Simulation summary

HfZrO4 (#88), neutral H interstitial (H(i)), 24-atom cell, μ_i = μ_i(pure element)
functional: DFT (r2SCAN)
E_form: 3.14 eV

CeRu2P2 (#139), neutral Ru vacancy (V(Ru)), 25-atom cell, μ_i = μ_i(pure element)
functional: DFT-PBEsol
E_form: 1.59 eV

Cs2CdS2 (#72), neutral Cd vacancy (V(Cd)), 50-atom cell, μ_i = μ_i(pure element)
functional: MACE-MPA-0 (machine-learned potential)
E_form: 1.91 eV

TaSn2 (#140), neutral Ta vacancy (V(Ta)), 24-atom cell, Sn-rich growth conditions
functional: PET-MAD-S 1.6 (machine-learned potential)
E_form: 1.46 eV

SrMgRh4 (F-43m), neutral Rh vacancy, 24-atom cell, from the pure elements
functional: DFT (r2SCAN)
E_form: 0.99 eV

HfTi2O6 (#1), neutral O vacancy (V(O)) (site 1 of 6), 36-atom cell, μ_i = μ_i(pure element)
functional: DFT (r2SCAN)
E_form: 5.29 eV

Bi3NbO7 (#20), neutral Nb vacancy (V(Nb)), 44-atom cell, μ_i = μ_i(pure element)
functional: SevenNet-l3i5 (machine-learned potential)
E_form: 12.05 eV

Ca3AuIn3Ge2 (#157), neutral Au antisite on the Ge site (Au(Ge)), 27-atom cell, μ_i = μ_i(pure element)
functional: DFT-PBEsol
E_form: -0.25 eV

Zr7C3N4 (#12), neutral Zr vacancy (V(Zr)) (site 1 of 4), 42-atom cell, μ_i = μ_i(pure element)
functional: DFT-PBEsol
E_form: 6.52 eV

Ni7Au2 (P-31m), neutral Au vacancy, 27-atom cell, Au-rich
functional: PET-OMat-S (machine-learned potential)
E_form: 0.41 eV

Mg2Ge3O8 (#186), neutral O vacancy (V(O)) (next to 3 Ge and 1 Mg), 26-atom cell, μ_i = μ_i(pure element)
functional: revTPSS
remark: doubtful: it includes the strain energy of another functional's geometry
E_form: 5.26 eV

Sr3ScTi2O9 (#164), neutral Sr vacancy (V(Sr)) (site 1 of 2), 30-atom cell, μ_i = μ_i(pure element)
functional: r²SCAN+SOC
remark: doubtful: it includes the strain energy of another functional's geometry
E_form: 10.08 eV

Ca8Bi5S (#82), neutral Bi vacancy (V(Bi)) (site 1 of 2), 28-atom cell, μ_i = μ_i(pure element)
functional: DFT-PBEsol
E_form: 1.49 eV

Cu4TlS3 (#123), neutral S vacancy (V(S)) (8-fold site), 32-atom cell, μ_i = μ_i(pure element)
functional: DFT (r2SCAN)
E_form: 2.32 eV

EuRu2P2 (I4/mmm), neutral Eu vacancy, 25-atom cell, from the pure elements
functional: hybrid DFT (HSE06)
remark: doubtful: it includes the strain energy of another functional's geometry
E_form: 3.13 eV

TiV2Cr (#123), neutral H interstitial (H(i)), 32-atom cell, μ_i = μ_i(pure element)
functional: vdW-DF-cx
remark: doubtful: it includes the strain energy of another functional's geometry
E_form: -0.65 eV